WReO6 in P4/mmm, neutral missing oxygen atom (next to 1 Re and 1 W), 32-atom cell, from the pure elements; LDA; energy of formation: 4.44 eV
MoNbS2Se2 in P-6m2, neutral Se-on-S antisite, 24-atom cell, from the pure elements; PBE+D3(BJ); energy of formation: 0.38 eV